Computed values

We ran LAK on hexagonal La2Pd2GaAs (P-6m2, hexagonal) and found that its average DOS within approximately ±0.2 eV of the Fermi level is 0.744 states/eV per atom.
When Nb6V4CrFe (C2/m) is calculated with vdW-DF2, the V/N is 16.2 Å^3/atom.
When HfNb3Ta4Ge4 (Amm2) is calculated with HSE, the V/N is 17.4 Å^3/atom.
We ran r²SCAN on tetragonal Sc3AgIn2 (P4/mmm, tetragonal) and found that its V/N is 21.6 Å^3/atom.
We ran GGA-PBEsol on monoclinic Tl2PbICl3 (Cm, monoclinic) and found that its enthalpy of formation is -0.97 eV/atom.
When WTiMo2C4 (Pmm2) is calculated with SCAN+rVV10, the average DOS within approximately ±0.2 eV of the Fermi level is 0.492 states/eV per atom.
When rhombohedral ordered Cd0.25Zn0.75Se0.5Te0.5 (R3m, rhombohedral) is calculated with N12, the V/N is 26.8 Å^3/atom.
We ran WC on trigonal CaLaCu2As2 (P-3m1, trigonal) and found that its theoretical E_g is 0.00 eV.
We ran PET-OMAD-S (machine-learned potential) on MgNbSb (P4/nmm) and found that its minimum optical phonon frequency ω_min at the Γ point (imaginary modes negative) is 87.04 cm⁻¹.
When tetragonal Sc2IrAg (P4/mmm, tetragonal) is calculated with GGA-PBEsol, the enthalpy of formation is -0.64 eV/atom.
We ran r²SCAN+D3(BJ) on orthorhombic YInO3 (Pnma, orthorhombic) (biaxially strained by +1.6% in the (010) plane) and found that its strain energy per atom is 5.099 meV/atom and its mean biaxial stress (tension positive) is 3.912 GPa.
We ran r²SCANh on SrSn2N2 (R-3m) and found that its theoretical E_g is 1.64 eV.
When rhombohedral LaPt2Sn (R-3m, rhombohedral) is calculated with BLYP+SOC (remark: doubtful: it includes the strain energy of another functional's geometry), the enthalpy of formation is -0.84 eV/atom.
When TiCoSi (P-62m) (+1.2% uniaxial strain along [11-20]) is calculated with GGA-PBEsol, the V/N is 12.6 Å^3/atom.
When cubic MgYCo4 (F-43m, cubic) is calculated with PBEsol+DMFT, the max. long-lived d moment (PM state) is 0.597 μ_B, the maximum short-time (τ = 0) d-shell moment is 1.528 μ_B and the quasi-particle mass in units of the bare band mass is 2.058.
We ran r²SCAN on monoclinic Ba2LaSbO6 (C2/m, monoclinic) and found that its theoretical E_g is 4.79 eV.